DFT results

RuWO₅ (C2/m) was studied in r²SCAN+rVV10 (remark: the magnetic order is undecided), where its net magnetic moment equals 0.0 μB/atom.
Within r²SCAN, LaRh₂Ga₂ (001) (P4/nmm) is found to have a surface energy of 1.4 J/m2.
Within r²SCAN, Mn₂Co₄Ga (Amm2) is found to have a density of 8.45 g/cm³, an energy above competing phases of 13 meV/atom, a cohesive energy of 4.21 eV/atom and a states at Fermi level of 0.56 per eV per atom.
BaNiInO₄ (P2₁) was studied in r²SCAN+U, where its largest atomic moment equals 1.91 μB, its magnetisation equals 0.00 T and its lead of parallel spins over the best other order equals -4 meV per magnetic atom.
Na5GeP3 (P21/c) was studied in HSE, where its net magnetic moment equals 0.0 μB/atom.
Within r²SCAN, SrCdHf₂O₆ (Pmc2₁) is found to have a density of 8.32 g/cm³, an energy above competing phases of 26 meV/atom and a cohesive energy of 6.45 eV/atom.
Within diffusion Monte Carlo on cohesion (with LDA's fixed nodes, against r²SCAN), LiBe₄N₃ (R3̄m) is found to have a correction by diffusion Monte Carlo to the cohesive energy of -0.16 eV per atom.
BiNbO₄ (Imm2) was studied in r²SCAN, where its electronic permittivity by r2SCAN equals 4.46.
C₃Sb₅As (P3̄) was studied in r²SCAN+rVV10, where its net magnetic moment equals 0.0 μB/atom.
Within r²SCAN, YAg2ScO4 (Pbcm) is found to have a net magnetic moment of 0.0 μB/atom.
Within r²SCAN, CuZnGaSe₂S (001) (C222) is found to have a surface energy of 0.5 J/m2.
Mo₂SiO₅ (R3̄c) was studied in r²SCAN, where its volume equals 12 Å³/atom.
Within r²SCAN+U, CaSmNiFeO₆ (Pc) (remark: 4f moments left out) is found to have a largest atomic moment of 3.17 μB, a magnetisation of 0.54 T and a lead of parallel spins over the best other order of 64 meV per magnetic atom.
CuPtSc₂O₆ (C2/m) was studied in r²SCAN, where its net magnetic moment equals 0.0 μB/atom.
Within r²SCAN+rVV10, BePtSe₃ (Cmcm) is found to have a net magnetic moment of 0.0 μB/atom.
Rb₂LiSc₃S₆ (R3̄m) was studied in derived from the RPA on formation and cohesion (on r²SCAN's orbitals), where its heat of formation per weight by the RPA equals 4.562 kJ/g.
Within HSE, Lu₆CdSnO₁₂ (C2/c) is found to have a calculated band gap of 4.1 eV.
Cu₂Cd₂O₅ (I4₁/amd) was studied in r²SCAN, where its calculated least direct gap equals 0.34 eV.
Within r²SCAN, CuNiF₈ (C2/c) is found to have a shear modulus of 31 GPa and a Young's modulus of 77 GPa.
Fe₅Si₃ (010) (Pbam) was studied in r²SCAN, where its surface energy equals 1.8 J/m2.
Within r²SCAN, the (10-11) surface of YAlB4 (P6/mmm) is found to have a surface energy of 1.9 J/m2.
Within r²SCAN+rVV10, Ni₃RuSb₃ (P2₁/c) is found to have a density of 9.43 g/cm³, an energy above competing phases of 38 meV/atom, a cohesive energy of 4.45 eV/atom and a states at Fermi level of 0.49 per eV per atom.
Within r²SCAN+rVV10, FeSiO3 (P21/c) is found to have a net magnetic moment of 0.0 μB/atom.
Within GGA-PBEsol, MnCr₅N₃ (Cm) is found to have a formation energy of -0.5 eV/atom.
Ni₂HfO₅ (R3̄m) was studied in r²SCAN+U, where its net magnetic moment equals 0.0 μB/atom.
Within r²SCAN+U, CuFeHf₂O₆ (Pca2₁) is found to have a volume of 13 Å³/atom.
Within r²SCAN, ReN₂ (P4/mbm) is found to have a bulk modulus of 415 GPa.
c-Hf₃N₄ (spin polarisation off) was studied in r²SCAN, where its formation energy equals -1.8 eV/atom.
Within r²SCAN+rVV10, CaCd₇Al₈As₈S₈ (R3m) is found to have a formation energy of -0.8 eV/atom.
YMn₂Co (Pnma) was studied in r²SCAN, where its volume equals 18 Å³/atom.
LiPtSn (P6₃/mmc) was studied in r²SCAN, where its density equals 10.21 g/cm³, its energy above competing phases equals -11 meV/atom, its cohesive energy equals 4.15 eV/atom and its states at Fermi level equals 0.30 per eV per atom.
Ag₂HgGeTe₄ (I4̄2m) was studied in r²SCAN+D4, where its density equals 6.52 g/cm³, its energy above competing phases equals 3 meV/atom and its states at Fermi level equals 0.01 per eV per atom.